Computed values

BeHg3TeS3 (R3m), -1.6% uniaxial strain along [1-100] | MACE-MPA-0 (machine-learned potential) | energy relative to the unstrained cell: 0.910 meV/atom | uniaxial stress, positive in tension: -0.696 GPa
Mg2AlNbO6 (Fm-3m) | HSE06 (remark: doubtful) | hole mass (harmonic mean over directions): 1.304 m_e
ordered InAs0.2Sb0.8 (R3m) | GGA-PBEsol | formation energy: -0.08 eV/atom
LaTeF (P4/nmm) | HSE06 | theoretical band gap: 1.34 eV
CaCuTeF (P4/nmm), +0.75% biaxial strain in the (001) plane | LDA | energy relative to the unstrained cell: 0.611 meV/atom | mean in-plane stress, positive in tension: 0.722 GPa
Pd5CdP (P4/mmm) | HSE06 | volume: 15.5 Å³/atom
LaNbS4 (P2/c) | GGA-PBEsol | volume: 22.7 Å³/atom
Sr2IrZn (R3m) | HSE06 | formation energy: -0.30 eV/atom
rock-salt PbSe (Fm-3m), +2.4% biaxial strain in the (110) plane | PET-OMAD-S (machine-learned potential) (remark: without LO-TO splitting) | highest zone-center phonon frequency: 54 cm-1; vs expt.: unstrained PbSe (Fm-3m): zone-centre TO phonon 5.4 meV (far-infrared reflection)
CdHgZn2S4 (P3m1) | TASK | theoretical smallest direct gap: 1.969 eV
Al2CO (I-42d) | vdW-DF3-opt1 | theoretical smallest direct gap: 2.270 eV
CdSiCl6 (R-3) | PET-MAD-S 1.6+D3(BJ) (machine-learned potential) | formation energy: -1.23 eV/atom
LaBiFe2O6 (R32) | AM05+U | largest spin moment on one atom: 4.414 μB
HfNbCr4 (F-43m) | r²SCAN | density of states within about 0.2 eV of the Fermi level: 0.556 states/eV per atom
SnS2 (Fd-3m) | PET-OMat-S (machine-learned potential) | volume: 24.2 Å³/atom
MoIr2Al (P4/mmm) | r²SCAN+rVV10 (remark: doubtful: it includes the strain energy of another functional's geometry) | formation energy: -0.69 eV/atom
LaHfNi (P4/nmm) | LDA (VWN) | density of states within about 0.2 eV of the Fermi level: 0.899 states/eV per atom
AlCu (P6/mmm), +1.2% uniaxial strain along [1-100] | r²SCAN+D4 | density of states within about 0.2 eV of the Fermi level: 0.284 states/eV per atom | energy relative to the unstrained cell: 0.737 meV/atom | uniaxial stress, positive in tension: 1.506 GPa
ZnY3N (Pmmm) | HSE06 | bulk modulus: 66 GPa
CsSn2F5 (I4/mmm), on the lattice of CsPb2F5 | r²SCAN (remark: without LO-TO splitting) | highest zone-center phonon frequency: 306 cm-1
CdAlGeN3 (P21) | HSE06 | volume: 12.1 Å³/atom
AuCu4 (I4/m) | PET-OMat-S (machine-learned potential) | shear modulus (Hill average): 34.23 GPa | Young's modulus (Hill average): 94.93 GPa | elastic constant C11: 178.7 GPa | elastic constant C12: 109.7 GPa | elastic constant C13: 130.3 GPa | elastic constant C33: 159.2 GPa
Ba2Ag2In (Immm) | WC | density of states within about 0.2 eV of the Fermi level: 0.684 states/eV per atom
Hf2Ag (I4/mmm) | BEEF-vdW | formation energy: -0.09 eV/atom